Simulation summary

When the elementary step Zn(C₂H₅)₂* → Zn(C₂H₅)* + C₂H₅* on Mo(110) at an F precoverage of 10.7 nm⁻² (surface cell area 1.12 nm²) is calculated with rev-vdW-DF2 (remark: this method missed its lab check on clean surfaces' barriers; the layer has a lower arrangement that the search missed; the layer rearranges into a higher form than its reference, and a lower one may exist; no saddle, as the path falls straight to the products), the maximum energy along the proposed reaction path, relative to the gas-phase reactant is -1.28 eV. When the dissociation of adsorbed Zn(C₂H₅)Cl into adsorbed Zn(C₂H₅) and Cl on Ru(0001) is calculated with rev-vdW-DF2 (remark: this method missed its lab check; no saddle, as the path falls straight to the products; a reactant or product has no intact minimum), the maximum energy along the proposed reaction path, relative to the gas-phase reactant is -1.39 eV.